DFT results

| crystal | symmetry | measured | theory | theoretical energy band gap [eV] |
|---|---|---|---|---|
| As2S3 | P-3m1 | As2S3 (amorphous): optical gap = 2.32 eV (Tauc plot) | HSE06 | 1.35 |